{"formula": "(100) ScF₃ at the fivefold site", "case": "ligand transfer F* + Ga(CH3)3 → CH3* + GaF(CH3)2, which hands CH3 to a top Sc atom (originally bonded to 5 F), periodic surface cell, 1.62 nm² in area", "xc": "HSE06-D3(BJ)//r2SCAN+rVV10", "remark": "not checked against measurements", "energy of adsorption before the reaction step (negative if bound) [eV]": -1.28, "reaction energy from the separated reactants to the separated products [eV]": 1.53, "final-state energy before desorption, relative to the separated reactants [eV]": -0.25, "desorption energy of the volatile product [eV]": 1.78}
{"formula": "scission of the Si-N bond of Si(OH)₂F-NHSiH₃ (a Si3N4 model cluster) by H₂PO₄⁻ in aqueous solution", "case": "extra explicit waters: 3, etchant: 1 M, mechanism: associative", "xc": "PBE0-D3(BJ)/SMD//B3LYP-D4", "remark": "this method missed its lab check; ωB97M-V's Si-N barriers are far below those from measured etch rates", "free energy of activation ΔG_act (25 °C, max. rise from reactants or any prior minimum) [kJ mol⁻¹]": 36.0, "log10 of the Eyring rate constant per bond (s⁻¹) at 25 °C and 1 M etchant": 6.5}
{"formula": "InAlP2 (P-4m2) with Cd on 6.25% of the In sites (6.8×10²⁰ cm⁻³)", "case": "ordered alloy, periodic array of neutral dopants, at the undoped r2SCAN lattice, no spin-orbit coupling", "xc": "HSE06 on r2SCAN geometries", "remark": "not checked against measurements", "ratio of free-hole concentration to dopant concentration": 1, "calculated band gap of the pristine host [eV]": 2.267}
{"formula": "interstitial Hf in amorphous Ni₅₀Ta₅₀", "case": "relaxed from the largest voids, site-averaged", "xc": "r2SCAN meta-GGA", "remark": "not checked against measurements; a learned potential made the glass; other atoms move most in some hops", "insertion energy at the transition state of the easiest hop, with respect to bulk Hf [eV]": 2.19}
{"formula": "stibnite (antimony trisulfide)", "case": "Auᵢ defect", "xc": "DD-RSH-CAM", "remark": "a lower state may be missing; a charge may not be stable; a further charge may be stable; this method missed its lab check", "highest stable defect charge state [e]": 3}
{"formula": "2H-WS2 (P63/mmc) with Se on 1% of the S sites (3.7×10²⁰ cm⁻³)", "case": "bulk layered crystal, periodic array of neutral dopants, at the undoped r2SCAN+rVV10 lattice, no spin-orbit coupling", "xc": "LAK on r2SCAN+rVV10 geometries", "remark": "not checked against measurements", "energy of the conduction valley at 0.25 along K→H above the CBM, undoped host [eV]": 0.163, "change on doping in the energy of the conduction valley at 0.25 of the way from K to H relative to the band edge [eV]": 0.009}
{"formula": "a-In–Ga–Zn–O with cation ratio In:Ga:Zn = 3:1:1", "case": "O atom (bonded to 2 In and 1 Zn; 2.35 Å from the defect) at an O vacancy holding one H (charge -1; as H on metal; the missing O was bonded to 2 In and 2 Zn; nearest metals Zn at 1.7 Å, In at 2.2 Å, Zn at 2.3 Å, In at 2.6 Å and Zn at 3.7 Å)", "xc": "r2SCAN meta-GGA", "remark": "such values missed their lab check; a learned potential made the glass; it may ionize in a larger cell; metals trap two of the electrons, and in HSE06 such forms are almost never as stable as charge +1", "¹⁷O QCC (C_Q) [MHz]": 5.38, "EFG asymmetry parameter η": 0.40}
{"formula": "cubic BN (F-43m) with Si on 3.12% of the B sites (2.7×10²¹ cm⁻³)", "case": "periodic array of neutral dopants, at the undoped r2SCAN lattice, no spin-orbit coupling", "xc": "LAK on r2SCAN geometries", "remark": "not checked against measurements", "zone-folding-corrected Fermi velocity ratio vF(doped)/vF(undoped band)": 0.99, "spectral weight of the unfolded band at the Fermi surface [%]": 92, "Si character of the band at the Fermi surface [%]": 11, "pre-doping band weight on the replaced atom at EF [%]": 2.0}